Computed values

Q: What does r²SCAN + T-matrix and Boltzmann transport give for Sr on the Si site in 3C-SiC (charge +2, 2 unpaired electrons, no free-carrier scattering) (remark: this method missed its lab check on dopants that give free carriers; the defect's scattering is probably a little low; leaves out scattering by the defect's spin or reorientation; may not be converged in the phonon mesh; rough, as it's largely extrapolated to long waves)?
A: The phonon thermal conductivity at 300 K and a defect density of 1 × 10²¹ cm⁻³ is 52.6 W m⁻¹ K⁻¹.